| compound | space group | case | functional | remark | result |
|---|---|---|---|---|---|
| UFeAs2 | P4/nmm | (100) surface, 3.9 Å film | r2SCAN meta-GGA | doubtful | density of states within about 0.2 eV of the Fermi level 0.664 states/eV per atom; spin polarisation near the Fermi level -55.35 %; largest spin moment on one atom 3.000 μB |
| Hf2TaSi2 | P4/mbm | (100) slab, 16.9 Å thick film | r2SCAN meta-GGA | - | density of states within about 0.2 eV of the Fermi level 0.553 states/eV per atom |
| NbPd | P4/mmm | (101) slab, 6.9 Å thick film | r2SCAN meta-GGA | doubtful | density of states within about 0.2 eV of the Fermi level 1.010 states/eV per atom |
| PdNiAuIn2 | P3m1 | - | r2SCAN meta-GGA | - | density of states within about 0.2 eV of the Fermi level 0.413 states/eV per atom |